{"formula": "SrCa₅P₃At₃", "sg": "Cm, monoclinic", "case": "under 3 GPa", "xc": "DD-r2SCANH", "computed electronic band gap [eV]": 2.8}
{"formula": "CaAl₂C₂", "sg": "P3̄m1, trigonal", "xc": "DFT (r2SCAN)", "me* [mₑ]": 0.39}
{"formula": "HfTaNbAu", "sg": "F4̄3m, cubic", "xc": "SevenNet-l3i5 (machine-learned potential)", "formation energy from the elements [eV atom⁻¹]": 0.0}
{"formula": "TaV₃CN", "sg": "Imm2, orthorhombic", "xc": "PET-OMAD-S (machine-learned potential)", "remark": "without LO-TO splitting", "ω_max(Γ) [cm^-1]": 788}